Computed values

Task: estimate the r²SCAN+rVV10 result for GeSbO₃(AsO₄) (space group P2₁, no. 4).
Answer: net spin moment 0.00 μB/atom

Q: What does HSE06 give for strontium silver fluoride (SrAg₃F₆) (space group Cmmm, no. 65)?
A: The calculated electronic band gap is 1.43 eV.

Task: estimate the r²SCAN result for K2Si4O9 (space group P-1).
Answer: area-averaged γ of the equilibrium crystal shape (ECS) 0.31 J/m^2, percentage of total facet area from the dominant form in the equilibrium morphology 58 %, flatness of the Wulff polyhedron 2, elongation of the Wulff polyhedron 3.03, Wulff shape sphericity Ψ 0.64 and formation energy of a 5 nm nanoparticle -2.775 eV/atom

Task: estimate the r²SCANh result for yttrium iron oxide (YFe₂O₅) (space group Pbam, no. 55).
Answer: largest local moment 3.79 μ_B, magnetization 0.00 T and energy change from FM to the most stable non-FM ordering -43 meV per magnetic atom

Q: What does r²SCAN give for interstitial He in ZrAs2O7 (space group P21)?
A: The ΔV_rel(He_i) is 1.3 Å³.

Task: estimate the HSEsol result for MgScReN4 (space group P4122).
Answer: calculated smallest valence-to-conduction band separation at the same k-point 2.73 eV, calculated band gap with SOC 2.72 eV, volumetric mass density 6.47 g/cm³ and energy above the convex hull of competing phases 82 meV/atom

Q: What does r²SCAN give for intermetallic ErMgAg (space group P-62m, no. 189)?
A: The shear modulus is 19 GPa and the modulus of elasticity is 52 GPa.

Task: estimate the r²SCAN result for hafnium nitride (Hf₁₁N₁₂) (space group P-3m1, no. 164).
Answer: net spin moment 0.00 μB/atom

Task: estimate the HSE06 result for thallium calcium selenide (Tl₂CaSe₂) (space group R-3m, no. 166).
Answer: calculated smallest valence-to-conduction band separation at the same k-point 1.69 eV and calculated band gap with SOC 1.28 eV

Q: What does r²SCAN give for AuB₆N₄ (space group P-3, no. 147)?
A: The calculated electronic band gap is 0.00 eV.

Task: estimate the r²SCAN result for rubidium strontium gold telluride (RbSrAuTe) (space group P4/mmm, no. 123).
Answer: calculated smallest valence-to-conduction band separation at the same k-point 2.03 eV

Task: estimate the HSE06 result for Cs₄NaSnWO₃F₉ (space group P3m1, no. 156).
Answer: calculated electronic band gap 4.49 eV

Task: estimate the r²SCAN result for K2Pd5AlAs2 (space group I4/mmm).
Answer: calculated electronic band gap 0.00 eV

Q: What does r²SCAN give for La2PdGe6 (space group Cmce)?
A: The net spin moment is 0.00 μB/atom.

Q: What does HSE06 give for LaLuSe3 (space group P21/m)?
A: The calculated electronic band gap is 1.64 eV.

Q: What does r²SCAN+rVV10 give for TiVTe2 (space group P-3m1)?
A: The volumetric mass density is 6.38 g/cm³, the energy above the convex hull of competing phases is 43 meV/atom and the cohesive energy (E_coh) is 4.40 eV/atom.

Q: What does r²SCAN+rVV10 give for KBaMgMn₂As₃ (space group P4/nmm, no. 129)?
A: The mean atomic volume is 24.2 A^3/atom.

Q: What does r²SCAN give for the intermetallic Ni₄Pt₅ (11-2) surface (space group C2/m, no. 12)?
A: The surface formation energy is 1.84 J/m^2.

Q: What does r²SCAN give for calcium molybdenum rhenium oxide (Ca₅Mo₂Re₆O₃₂) (space group P-1, no. 2)?
A: The volumetric mass density is 4.05 g/cm³, the energy above the convex hull of competing phases is 35 meV/atom and the cohesive energy (E_coh) is 5.79 eV/atom.

Q: What does r²SCAN give for the Li₃Zn₂Be₂Al₃S₁₀ (110) surface (space group I-42d, no. 122)?
A: The surface formation energy is 0.64 J/m^2.

Task: estimate the HSEsol result for cesium lead indium bromide (Cs₆Pb₅InBr₁₈) (space group P-1, no. 2).
Answer: mean atomic volume 38.9 A^3/atom

Q: What does r²SCAN give for Ta₃SiN (space group Cmcm, no. 63)?
A: The shear modulus is 132 GPa and the modulus of elasticity is 339 GPa.

Q: What does r²SCAN+rVV10 give for the (110) surface of MgScInS4 (space group P-4m2)?
A: The surface formation energy is 0.72 J/m^2.

Experiment gives Gd2O3 (C2/m) a density of 8.298 g/cm³ (monoclinic).
Q: What does r²SCAN give for monoclinic gadolinium oxide (space group C2/m, no. 12)?
A: The volumetric mass density is 8.32 g/cm³, the energy above the convex hull of competing phases is 21 meV/atom and the cohesive energy (E_coh) is 7.01 eV/atom.

Task: estimate the r²SCAN result for yttrium silver fluoride (Y₃AgF₁₀) (space group Fm-3m, no. 225).
Answer: E_f -3.98 eV/atom

Q: What does r²SCAN+rVV10 give for Y2MgAs2Te (space group P4/nmm)?
A: The volumetric mass density is 5.32 g/cm³, the energy above the convex hull of competing phases is 33 meV/atom, the cohesive energy (E_coh) is 4.72 eV/atom and the D(E_F) is 0.03 per eV per atom.

Task: estimate the HSE06 result for Ge₂SiO₆ (space group Pnma, no. 62).
Answer: calculated electronic band gap 5.43 eV

Task: estimate the r²SCAN+D4 result for tantalum selenide (Ta₂Se) (space group P4/nmm, no. 129).
Answer: E_f -0.54 eV/atom

Task: estimate the r²SCAN result for Ga₁₀Si₂O₁₉ (space group Cmc2₁, no. 36).
Answer: E_f -2.18 eV/atom

Task: estimate the r²SCAN+rVV10 result for Ca₄SmAsS₄ (space group I4/m, no. 87).
Answer: volumetric mass density 3.61 g/cm³

Task: estimate the r²SCAN result for bismuth arsenate (space group I4₁/amd, no. 141).
Answer: CBM effective mass 1.35 mₑ

Task: estimate the r²SCAN result for the TlCuMg₂₃Cd₇S₃₂ (111) surface (space group Cm, no. 8).
Answer: surface formation energy 0.61 J/m^2